* MoSi2 (I4/mmm), free-standing 1.81 nm thick (110) film, 8 atomic layers: PBEsol on rescaled r2SCAN geometries electronic density of states at the Fermi energy, N(E$_{F}$) 0.363 states/(eV atom)
* CoSi2 (Fm-3m), free-standing 0.6 nm diameter [100] nanowire, 12 atoms per repeat, as Co4Si8: PBEsol on rescaled r2SCAN geometries (remark: partly reconstructed from the ideal cut) electronic density of states at the Fermi energy, N(E$_{F}$) 0.588 states/(eV atom)